DFT results

Task: estimate the r2SCAN result for zircon thorium germanate.
Answer: C44 55.34 GPa, Γ-point frequency of the computational cell's topmost phonon branch 826.9 cm-1, Hill-averaged Poisson ratio 0.350, isotropic aggregate VP 5.861 km s⁻¹, transverse wave speed cT in a polycrystalline solid 2.815 km s⁻¹ and Debye temperature from elastic constants 387.4 K